First-principles data

formula & space group & method & result & experimental value \\
\hline
SiSe & Cmc21 & optB86b-vdW & volumetric mass density 3.66 g/cm3; energy relative to competing phases 37 meV atom⁻¹ & - \\
defect chalcopyrite Al$_2$ZnSe$_4$ & - & r2SCAN+rVV10 & volumetric mass density 4.35 g/cm3; energy relative to competing phases -28 meV atom⁻¹; E$_{coh}$ 3.83 eV per atom & density 4.37 g/cm³ (direct experimental density, not x-ray) \\
HfCuCsTe$_3$ & P2$_1$/m & r2SCAN & volumetric mass density 6.20 g/cm3; energy relative to competing phases -20 meV atom⁻¹; E$_{coh}$ 3.89 eV per atom & - \\
Pb8Ti8O23 & Pmm2 & r2SCAN & volumetric mass density 7.51 g/cm3; energy relative to competing phases 67 meV atom⁻¹; E$_{coh}$ 5.69 eV per atom & - \\
SrSn3Se4 & Pm & r2SCAN & volumetric mass density 5.49 g/cm3; energy relative to competing phases 32 meV atom⁻¹; E$_{coh}$ 3.61 eV per atom & - \\
Sc$_2$YN$_3$ & P$\bar{3}$m1 & r2SCAN & volumetric mass density 4.91 g/cm3; energy relative to competing phases 55 meV atom⁻¹; E$_{coh}$ 6.47 eV per atom & - \\
AlInNa$_2$S$_4$ & I$\bar{4}$ & r2SCAN & volumetric mass density 2.69 g/cm3; energy relative to competing phases 19 meV atom⁻¹; E$_{coh}$ 3.74 eV per atom & - \\
ZrHf$_2$GeO$_8$ & I$\bar{4}$2m & r2SCAN & volumetric mass density 8.26 g/cm3; energy relative to competing phases 11 meV atom⁻¹; E$_{coh}$ 7.04 eV per atom & - \\
V$_3$NbO$_8$ & Cm & r2SCAN+U & volumetric mass density 4.25 g/cm3; energy relative to competing phases 30 meV atom⁻¹ & - \\
Eu$_2$SiO$_4$ & P2$_1$/c & r2SCAN & volumetric mass density 6.79 g/cm3; energy relative to competing phases -53 meV atom⁻¹; E$_{coh}$ 6.14 eV per atom & density 6.67 g/cm³ (monoclinic, single crystal, 293 K) \\
Nb$_4$O$_5$ & P4$_2$/nmc & PBEsol & volumetric mass density 7.15 g/cm3; energy relative to competing phases 35 meV atom⁻¹; DOS(E$_F$) 0.30 per eV per atom & - \\
Al$_2$Ni$_3$Ca & P6/mmm & r2SCAN & volumetric mass density 5.02 g/cm3; energy relative to competing phases 22 meV atom⁻¹; E$_{coh}$ 4.34 eV per atom; DOS(E$_F$) 0.29 per eV per atom & - \\
ThGe2 & Cmcm & r2SCAN & volumetric mass density 8.86 g/cm3; energy relative to competing phases 22 meV atom⁻¹; E$_{coh}$ 5.21 eV per atom; DOS(E$_F$) 0.33 per eV per atom & density 8.64 g/cm³ (ZrSi2 type, pycnometry) \\
C15 ZrCo2 & Fd-3m & r2SCAN & volumetric mass density 8.29 g/cm3; energy relative to competing phases 34 meV atom⁻¹; E$_{coh}$ 5.26 eV per atom; DOS(E$_F$) 0.63 per eV per atom & density 8.46 g/cm³ \\
ZnMg$_{14}$CuO$_{16}$ & Pmmm & r2SCAN+U & volumetric mass density 4.03 g/cm3; energy relative to competing phases 16 meV atom⁻¹ & - \\
Ti2NbO6 & P-31m & r2SCAN+rVV10 & volumetric mass density 4.96 g/cm3; energy relative to competing phases 43 meV atom⁻¹; E$_{coh}$ 6.90 eV per atom; DOS(E$_F$) 0.52 per eV per atom & - \\
AlGeO3 & P-31m & r2SCAN & volumetric mass density 4.20 g/cm3; energy relative to competing phases 18 meV atom⁻¹; E$_{coh}$ 5.64 eV per atom & - \\
GeSb$_2$Se$_4$ & R3m & vdW-DF-cx & volumetric mass density 5.94 g/cm3; energy relative to competing phases 19 meV atom⁻¹ & - \\
InAuO$_2$ & P6$_3$/mmc & r2SCAN & volumetric mass density 9.67 g/cm3; energy relative to competing phases 22 meV atom⁻¹; E$_{coh}$ 4.02 eV per atom & - \\
half-Heusler TaFeSb & F-43m & r2SCAN & volumetric mass density 11.51 g/cm3; energy relative to competing phases -55 meV atom⁻¹; E$_{coh}$ 5.24 eV per atom & - \\
Mn2Ni & Pnma & r2SCAN & volumetric mass density 7.21 g/cm3; energy relative to competing phases 42 meV atom⁻¹; E$_{coh}$ 3.86 eV per atom; DOS(E$_F$) 0.38 per eV per atom & - \\
NbTa$_3$C$_2$ & P3m1 & r2SCAN & volumetric mass density 13.16 g/cm3; energy relative to competing phases 2 meV atom⁻¹; E$_{coh}$ 8.26 eV per atom; DOS(E$_F$) 0.22 per eV per atom & - \\
Ti$_{11}$O$_{18}$ & P1 & r2SCAN & volumetric mass density 4.43 g/cm3; energy relative to competing phases 23 meV atom⁻¹; E$_{coh}$ 6.74 eV per atom; DOS(E$_F$) 0.29 per eV per atom & - \\
Ni$_3$SeO$_6$ & R3 & r2SCAN+U & volumetric mass density 5.98 g/cm3; energy relative to competing phases 48 meV atom⁻¹ & - \\